Calculated properties

According to PBEsol at r2SCAN's lattice, H_i–V_Al in theta-Al2O3 (C2/m, no. 12) (q = -2, point group Cs) has a bond length H-O (at the defect, 100-site cell, one k-point) of 0.979 Å and a distance H···O (to the nearest acceptor that the defect's H faces, 100-site cell, one k-point) of 2.151 Å. According to RPBE at r2SCAN's lattice, H_i–V_Sc in bixbyite Sc2O3 (q = 0, point group C1) has a bond length H-O (at the defect) of 0.990 Å, a distance H···O (to the nearest acceptor that the defect's H faces) of 1.885 Å and a bond length O-O (at the defect) of 1.514 Å. At the HSE06 at r2SCAN's lattice level, H_i–Ge_Y in cubic Y2O3 (q = 0, point group C1) shows a bond length H-O (at the defect) of 0.992 Å.